Simulation summary

r²SCAN run on monoclinic BiRuO₄ [C2/c], T/K = 300 finished: lattice thermal conductivity κ_L in the a direction = 5.8 W m-1 K-1, lattice thermal conductivity κ_l in the b direction = 4.3 W m-1 K-1, lattice thermal conductivity κ_l in the c direction = 6.2 W m-1 K-1